| compound | space group | case | theory | remark | result |
|---|---|---|---|---|---|
| quartz (silica) | P3221 | complex of carbon substituting for oxygen and germanium substituting for silicon, charge 0, spin 1, about C1 symmetry, nucleus: O with 2 Si at 1.61 to 1.62 Å, 2.78 Å from the atom with the most spin | r2SCAN on HSE06 geometries | in a test radical the isotropic part was over 25% off the all-electron value | ¹⁷O Fermi contact term -2.39 MHz; b(¹⁷O) in A∥ = a + 2b -2.61 MHz |
| sapphire (alumina) | - | complex of the hydrogen interstitial and the hydrogen interstitial, charge +1, spin 1/2, about C1 symmetry, nucleus: O with 4 Al at 1.86 to 2.00 Å and 2 H at 1.99 to 2.12 Å, 2.12 Å from the atom with the most spin | r2SCAN on HSE06 geometries | this charge is never the stable one; in a test radical the isotropic part was over 25% off the all-electron value | ¹⁷O Fermi contact term -30.3 MHz; b(¹⁷O) in A∥ = a + 2b -9.76 MHz |
| monoclinic HfO2 | P21/c | Ta on Hf's site, charge -1, spin 1, about C1 symmetry, nucleus: O with 3 Hf at 2.12 to 2.21 Å and 1 Ta at 2.24 Å, 2.24 Å from the atom with the most spin | DD-PBE0 on HSE06 geometries | - | ¹⁷O Fermi contact term 1.91 MHz; b(¹⁷O) in A∥ = a + 2b 1.17 MHz; nuclear quadrupole coupling constant of ¹⁷O -1.22 MHz; site spin magnetisation (Voronoi-cell integration) 0.054 electrons |